Calculated properties

compound	symmetry	system	theory	remark	lowest principal value of the force dipole tensor at defect charge q = -3, Fermi level at the top of the valence band (positive when it dilates the crystal) [eV]	median eigenvalue of P_ij for q = -3 and E_F = E_v (positive = lattice expansion) [eV]	maximum eigenvalue of the elastic dipole tensor P_ij for q = -3 and E_F = E_VBM (positive = expansive) [eV]
monoclinic HfO2	P21/c	Ca on Hf's site next to Nb on Hf's site, in its lowest form at each charge	r2SCAN	the pair may not be bound; the supercell may bias an open shell's anisotropy; not checked against measurements	9.7	12.0	24.1